MgAu8Ga2 [P-1] | r2SCAN | lattice parameter a 4.008 Å | cell parameter along the b axis 6.634 Å | lattice constant c 7.883 Å
tetragonal BeZn3Te4 [P-4m2, #115], Sb substitutional on Te (Sb_Te) (next to 2 Be and 2 Zn), 1 in 16 | r2SCAN | lattice parameter a 4.213 Å | lattice constant c 12.15 Å | mean distance between the dopant and its 4 nearest neighbours 2.531 Å | volume change per atom -0.282 %
trigonal KPtO6I [P312, #149], S substitutional on O (S_O), 1 in 18 | HSE06 | lattice parameter a 5.196 Å | lattice constant c 6.188 Å | mean distance between the dopant and its 2 nearest neighbours 2.315 Å | volume change per atom 3.415 %
hexagonal Zr5Sn3P [P63/mcm, #193], Sb substitutional on Sn (Sb_Sn), 1 in 12 | r2SCAN | lattice parameter a 8.595 Å | lattice constant c 5.948 Å | mean distance between the dopant and its 13 nearest neighbours 3.228 Å | volume change per atom -0.195 %
rhombohedral Sc2SbS [R-3m, #166] | r2SCAN | lattice parameter a 3.884 Å | lattice constant c 19.55 Å | crystallographic density Dx 4.752 g cm⁻³ | average nearest-neighbor distance 2.720 Å | minimum interatomic distance 2.664 Å
SC16 GaAs [Pa-3, #205], P substitutional on Ga (P_Ga), 1 in 16 | r2SCAN | lattice parameter a 6.962 Å | mean distance between the dopant and its 4 nearest neighbours 2.509 Å | volume change per atom -0.028 %
cubic Ta3Zn2N [P4132, #213], Nb substitutional on Ta (Nb_Ta), 1 in 12 | r2SCAN | lattice parameter a 6.954 Å | mean distance between the dopant and its 2 nearest neighbours 2.187 Å | volume change per atom 0.104 %
wolframite-type ScTaO4, Se substitutional on Sc (Se_Sc), 1 in 4 | r2SCAN | lattice parameter a 4.855 Å | cell parameter along the b axis 5.729 Å | lattice constant c 5.174 Å | mean distance between the dopant and its 6 nearest neighbours 2.256 Å | volume change per atom 2.760 %
Ga2Al3Sb5 [I-4m2] | HSE06 | lattice parameter a 4.358 Å | lattice constant c 30.73 Å | crystallographic density Dx 4.717 g cm⁻³ | average nearest-neighbor distance 2.666 Å | minimum interatomic distance 2.661 Å
orthorhombic Ba3InSe4Br [Fmmm, #69], S substitutional on Se (S_Se), 1 in 16 | HSE06 | lattice parameter a 12.37 Å | cell parameter along the b axis 12.34 Å | lattice constant c 14.99 Å | avg. dopant–NN distance 2.449 Å | volume change per atom -0.535 %
orthorhombic Sc5Ga2Te [Fmmm, #69] | r2SCAN | lattice parameter a 10.53 Å | cell parameter along the b axis 10.53 Å | lattice constant c 12.36 Å
monoclinic CaSnO3 [P21/c, #14] | PBEsol | lattice parameter a 6.403 Å | cell parameter along the b axis 5.522 Å | lattice constant c 7.309 Å
monoclinic Cd2HgZn5S8 [Cm, #8] | r2SCAN | lattice parameter a 14.66 Å | cell parameter along the b axis 3.918 Å | lattice constant c 13.72 Å | conventional-cell β 118.2 °
orthorhombic ZrAuInSn [Pmmm, #47] | r2SCAN | lattice parameter a 4.165 Å | cell parameter along the b axis 4.368 Å | lattice constant c 4.584 Å
orthorhombic Ca3MgO4 [Cmmm, #65] | HSE06 | lattice parameter a 6.603 Å | cell parameter along the b axis 9.329 Å | lattice constant c 3.303 Å
monoclinic Ga5AlAs2Sb4 [Cm, #8] | r2SCAN | lattice parameter a 15.72 Å | cell parameter along the b axis 4.222 Å | lattice constant c 10.08 Å
tetragonal KNa2VO4 [I-42m, #121], Cs substitutional on Na (Cs_Na), 1 in 8 | r2SCAN | lattice parameter a 5.725 Å | lattice constant c 7.777 Å | mean distance between the dopant and its 4 nearest neighbours 2.824 Å | volume change per atom 6.768 %
hexagonal ScTiSnN [P63mc, #186] | r2SCAN | lattice parameter a 3.203 Å | lattice constant c 13.99 Å | crystallographic density Dx 6.028 g cm⁻³ | average nearest-neighbor distance 2.353 Å | minimum interatomic distance 2.140 Å
wolframite-type NiWO4, Sb substitutional on W (Sb_W), 25% Sb | r2SCAN (remark: not the ground state) | lattice parameter a 4.557 Å | cell parameter along the b axis 5.629 Å | lattice constant c 4.929 Å | mean distance between the dopant and its 6 nearest neighbours 2.001 Å | volume change per atom -0.598 %
Cd3Zn3S2Se4 [Cm], Cl substituting for S (site 2 of 2), 1 in 6 | r2SCAN | lattice parameter a 15.35 Å | cell parameter along the b axis 4.116 Å | lattice constant c 9.870 Å | mean distance between the dopant and its 4 nearest neighbours 2.714 Å | volume change per atom 1.912 %
monoclinic Mo4Se5Te3 [Cm, #8], S substitutional on Se (S_Se) (site 1 of 5), 20% S | r²SCAN+D3(BJ) | lattice parameter a 27.41 Å | cell parameter along the b axis 3.369 Å | lattice constant c 5.827 Å | mean distance between the dopant and its 3 nearest neighbours 2.425 Å | volume change per atom -1.578 %
hexagonal Ta2Nb3CN4 [P-6m2, #187], Se substitutional on N (Se_N) (next to 3 Nb and 3 Ta), 1 in 16 | r2SCAN | lattice parameter a 2.994 Å | lattice constant c 14.55 Å | mean distance between the dopant and its 6 nearest neighbours 2.407 Å | volume change per atom 3.179 %
monoclinic Hf6Fe5Rh [C2/m, #12] | PBEsol | lattice parameter a 7.661 Å | cell parameter along the b axis 13.23 Å | lattice constant c 4.415 Å
α-PbO2, Be substitutional on Pb (Be_Pb), 1 in 8 | PBEsol | lattice parameter a 4.944 Å | cell parameter along the b axis 6.014 Å | lattice constant c 5.344 Å | mean distance between the dopant and its 6 nearest neighbours 2.112 Å | volume change per atom -3.794 %
Hf3Mn2Fe [P4/mmm] | PBEsol | lattice parameter a 3.113 Å | lattice constant c 9.354 Å | crystallographic density Dx 12.84 g cm⁻³ | average nearest-neighbor distance 2.696 Å | minimum interatomic distance 2.693 Å
La5NO2S4 [P-1] | HSE06 | lattice parameter a 4.081 Å | cell parameter along the b axis 8.130 Å | lattice constant c 16.75 Å
cubic Pt3Bi2Se2 [I213, #199], P substitutional on Se (P_Se), 1 in 8 | r2SCAN | lattice parameter a 8.599 Å | mean distance between the dopant and its 3 nearest neighbours 2.280 Å | volume change per atom -0.316 %
RbSbS2 [P-1], Se substituting for S (site 3 of 4), 1 in 16 | HSE06 | lattice parameter a 6.674 Å | cell parameter along the b axis 6.664 Å | lattice constant c 12.23 Å | avg. dopant–NN distance 2.537 Å | volume change per atom 0.954 %
monoclinic GaAl5P5As [Pm, #6], Si substitutional on P (Si_P) (site 1 of 5), 1 in 10 | r2SCAN | lattice parameter a 6.744 Å | cell parameter along the b axis 3.900 Å | lattice constant c 9.634 Å | mean distance between the dopant and its 4 nearest neighbours 2.434 Å | volume change per atom 1.143 %
cubic KTaO3, W substitutional on K (W_K), 1 in 8 | r2SCAN | lattice parameter a 3.981 Å | mean distance between the dopant and its 12 nearest neighbours 2.751 Å | volume change per atom -1.144 %
hexagonal BaAuCu [P-6m2, #187], Ni substitutional on Au (Ni_Au), 1 in 8 | r2SCAN | lattice parameter a 4.512 Å | lattice constant c 4.436 Å | mean distance between the dopant and its 3 nearest neighbours 2.431 Å | volume change per atom -1.728 %
Ta2WB2 [P4/mbm] | r2SCAN | lattice parameter a 6.095 Å | lattice constant c 3.274 Å | crystallographic density Dx 15.49 g cm⁻³ | average nearest-neighbor distance 2.232 Å | minimum interatomic distance 1.913 Å